PBE0-D3(BJ)/SMD//B3LYP-D4 with no outer waters and a literature proton hydration energy predicts that the acid dissociation [Hf(C3H2O4)2(H2O)3] ⇌ [Hf(C3H2O4)2(OH)(H2O)2]⁻ + H⁺ in water (ligand, in any protonation state: malonate) (remark: the same calculation in ωB97M-V/SMD missed its lab check; the method's mean absolute error on like measurements is 4.1 log units) has a −log₁₀ K_a (T = 25 °C) of 1.4.
DD-r2SCAN predicts that a complex of gallium on the silicon site and phosphorus on the silicon site in 4H-SiC (charge-state-specific ground-state geometry) (remark: not checked against measurements) has an Ω_rel at q = 0 of 1.5 Å3, a formation energy sensitivity to equibiaxial tensile strain in the (001) plane for the defect with charge 0, ∂E_form/∂ε of -40 meV/%, a rate of change of the formation energy with uniaxial-stress tensile strain along [100], q = 0, lowest value over orientations of -18 meV/% and a dE_f/dε for uniaxial stress ∥ [100] (ε > 0 in tension, q = 0, max. over orientations) of -15 meV/%.
rev-vdW-DF2 predicts that atomic N on the stepped Ru(10-15) surface (1.0 N atoms per nm², energetically preferred site) has a z(N) − z(top atoms of clean surface) of 0.59 Å, a minimum N–Ru interatomic distance of 1.91 Å and a N Bader charge of -0.86 e.
RPBE on r2SCAN geometries predicts that Ir_i diffusion in W2C [No. 162] (remark: not checked against measurements) has an E_m in the (001) plane of 1.23 eV, a barrier to long-range 3D migration of 2.21 eV and a solution energy at the highest saddle point, relative to bulk Ir of 6.08 eV.
r2SCAN predicts that a complex of titanium on the gallium site and zinc on the gallium site in beta-Ga2O3 (charge 0, on the Ga site with 6 O at 1.94 to 2.07 Å, atom: Ti with 6 O at 1.82 to 2.15 Å, part of the defect) has a QTAIM atomic charge of Ti in the ground state of 2.34 e.
HSE06 on r2SCAN geometries gives a Ga atom (bonded to 5 O at 1.88 to 2.04 Å) in amorphous InGaO_x (In/Ga = 3/1) (non-defective cell, melt-quench realization 8) (remark: such values missed their lab check; a learned potential made the glass) a ⁷¹Ga QCC (C_Q) of 18.9 MHz.
HSE06 ΔSCF gives an O atom (bonded to 2 Al at 1.84 to 2.14 Å, 1 Hf at 2.22 Å and 1 Zr at 2.32 Å; 2.2 Å from the defect's centre; 0.1 Å into the amorphous Al2O3 from the interface) at an O vacancy (charge +2; at the interface) in a stack of orthorhombic Hf0.5Zr0.5O2(100) on amorphous Al2O3 (remark: atoms' shifts narrowly missed their lab check; one small model of the interface; the alloy is an ordered stand-in; includes this model's interface dipole) an oxygen 1s binding-energy shift relative to the mean line inside defect-free orthorhombic Hf0.5Zr0.5O2 of 0.94 eV.
PBEsol gives a 2-atom Cu cluster on TiN(111), with a full layer of F in the places of the next N (lowest form found, unreacted with the surface) (remark: the same calculation in r2SCAN+rVV10 missed its lab check; the intact adatom is only metastable; an idealized termination) an E_b = [n E_adatom/slab − E_cluster/slab − (n − 1) E_slab]/n of 1.21 eV and a detachment energy of one atom to an isolated adatom of 2.43 eV.
RPBE//rev-vdW-DF2 predicts that the reaction SiH4* → SiH3* + H* on Si-terminated tetragonal MoSi2(112) precovered with 4.8 Cl per nm² (1.24 nm² cell) (remark: the saddle has no imaginary mode on a rigid slab) has a change in transition-state energy from the clean surface, with both energies relative to the gas of 0.21 eV.
r2SCAN-D4//ωB97X-D3(BJ) predicts that the gas-phase dissociative ionization e⁻ + Cu(acac)(thf) → Cu(thf) + acac⁺ (rearranged) + 2 e⁻ (acac: acetylacetonato, thf: tetrahydrofuran) (remark: not checked against measurements) has a thermochemical threshold at 0 K of 12.44 eV.
HSE06 predicts that a V_Ga + 2H complex near the amorphous Al2O3/amorphous InGaZnO4 interface (within non-crystalline InGaZnO4, 2.2 Å from interface no. 1) (remark: one site in one model; a metastable level; the passivant doesn't stay bonded at the defect; includes a wider rearrangement of the stack; an unsure charge correction; this method missed its lab check) has a (0/-1) charge transition level above the a-InGaZnO4 VBM of 1.10 eV.
RPBE//rev-vdW-DF2 predicts that Al(N(CH3)2)Cl/RuAl(110) (Al/Ru termination) (remark: the same calculation in rev-vdW-DF2 missed its lab check) has a ΔE_f (vs. Al(s), CH4(g), NH3(g), HCl(g), H2(g)) of -0.17 eV.
RPBE at r2SCAN's lattice gives Ga on As's site next to N on As's site in zinc-blende GaAs [F-43m] (charge -2, Cs symmetry, local vibrational mode: the highest of 3) a harmonic mode frequency ω (64-site supercell, Brillouin zone sampled at one point) of 480 cm^-1.
ωB97X-D3(BJ) predicts that the pre-reactive complex for the protonolysis reaction Ga(C2H5)2(OH) + H2O → Ga(C2H5)(OH)2 + C2H6 in the gas phase (S = 0) has a S − ΣS(free reactants) at 298 K, 1 bar of -137.4 J/(mol K) and an overall charge on the first reactant's atoms by Hirshfeld (stockholder) partitioning of -0.14 e.
optB86b-vdW on r2SCAN geometries predicts that vacancy-mediated iron diffusion in ScAl [No. 221] (Sc-substitutional, in a pair with V_Sc, rich limits at Δμ_i = 0 or zero vacancy formation energy, whichever is reached first, without other compounds) (remark: the same calculation in r2SCAN missed its lab check; may not be converged with the cell's size; diffusion in real samples may be far faster) has an activation energy of diffusion with equilibrium vacancies, Sc-rich of 2.39 eV and an activation energy of diffusion with equilibrium vacancies, Al-rich of 1.43 eV.
DD-PBE0 on HSE06 geometries predicts that chromium on the titanium site in tetragonal SrTiO3 (charge 0, spin 1, about C1 symmetry, nucleus: Cr with 6 O at 1.80 to 2.01 Å, part of the defect and with the most spin) (remark: some of the distortion may be the host's own) has a Voronoi spin population of the atom of 1.895 electrons.
LAK on r2SCAN geometries predicts that an O atom (bonded to 2 In and 1 Ga; to 3 In and 1 Ga without the defect; 2.98 Å from the defect) at an O vacancy holding one H (charge -1; as H on metal; the missing O was bonded to 3 In and 1 Ga; nearest metals Ga at 2.0 Å, In at 2.3 Å, In at 2.3 Å, In at 2.4 Å and Ga at 2.8 Å) in amorphous In-Ga-Zn-O (In:Ga:Zn = 2:3:1) (remark: such values missed their lab check; a learned potential made the glass; it may ionize in a larger cell; metals trap two of the electrons, and in HSE06 such forms are almost never as stable as charge +1; includes a lasting rearrangement of the glass) has a C_Q(¹⁷O) of 4.79 MHz.
optB88-vdW//rev-vdW-DF2 gives NO adsorbed on CH2CHCHCH2-precovered Mo(110) with 1.8 CH2CHCHCH2 per nm² (1.12 nm² of surface per periodic cell) (remark: the same calculation in rev-vdW-DF2 missed its lab check on clean surfaces; the layer rearranges into a lower form than its reference) a surface binding energy of the adsorbate, E_b (negative if bound) of -3.89 eV and a change in adsorption energy relative to the clean surface (positive = weaker binding) of -0.09 eV.
HISS predicts that oxygen vacancy in amorphous indium–tantalum oxide (In:Ta atomic ratio 5:1) (site average) (remark: a learned potential made the glass; not checked against measurements; single trapped electrons weren't searched, and may be lower in hybrids; at some sites another trap is over 1 eV lower) has an E_CBM − E(+2/0) with both charge states at the same site of 0.32 eV.
LAK on r2SCAN geometries gives rutile GeO2 (P42/mnm) with Si on 6.25% of the Ge sites (2.2×10²¹ cm⁻³) (periodic array of neutral dopants, at the undoped r2SCAN lattice, no spin-orbit coupling) (remark: the same calculation in HSE06 missed its lab check) a theoretical change in the gap between the host-like VBM and CBM on doping of -0.006 eV.
HSE06 gives Pt on Al's site in wurtzite AlN [P63mc] (charge +1, spin 1, about C3v symmetry, nucleus: N with 4 Al at 1.87 to 1.90 Å, 4.79 Å from the atom with the most spin, mean of 6 alike) a principal component of A(¹⁴N) with the smallest absolute value of 0.68 MHz, a ¹⁴N principal hyperfine coupling constant (middle by magnitude) of 0.69 MHz, an A(¹⁴N) principal value (largest in magnitude) of 2.19 MHz and a core contribution to A_iso(¹⁴N) of -0.43 MHz.
optB88-vdW predicts that Sb2Te3 [No. 166] (tetradymite structure, shear on the (0001) plane in the [1-100] direction, all other stress components relaxed) has a shear force per unit deformed area at 1.4% shear strain of 0.24 GPa, a shear force per unit deformed area at 3.5% shear strain of 0.46 GPa, a shear force per unit deformed area at 4.4% shear strain of 0.52 GPa, a shear force per unit deformed area at 5.2% shear strain of 0.55 GPa, a shear force per unit deformed area at 5.7% shear strain of 0.55 GPa and a shear force per unit deformed area at 6.1% shear strain of 0.53 GPa.
ωB97M-V/SMD//B3LYP-D4 gives In–N bond cleavage in In(OH)F(H2O)-NHIn(OH)2(H2O) (a cluster model of InN) by F⁻ in aqueous solution (3 additional explicit water molecules, 1 M etchant, pathway in which the metal first binds the incoming group) (remark: this method missed its lab check; includes the metal's uptake of water; the metal may hold too few waters; forms with a further bridge, which can be much lower, were left out) a Gibbs free energy of association of the separated reactants into the reactant complex at 25 °C of -27.4 kJ/mol, a Gibbs free energy of the first transition state (In-F bond formation and In-O bond cleavage) relative to the separated reactants at 25 °C of -2.9 kJ/mol, a G_rel of the intermediate after coordination of a new non-water ligand to the metal and before bond cleavage (25 °C, reference: separated reactants) of -31.0 kJ/mol and a relative Gibbs energy of the post-reaction complex (25 °C, separated reactants as zero) of -42.9 kJ/mol.
RPBE predicts that Be diffusion in bulk Rh (remark: the same calculation in r2SCAN missed its lab check) has an energy of substitutional Be relative to the lowest-energy Be configuration there of 0.00 eV, a relative energy of the substitutional Be–vacancy pair on Rh sites, referenced to the most stable Be state there of 1.69 eV and an interstitial or interstitialcy Be defect energy, with the most stable Be state there as zero of 1.21 eV.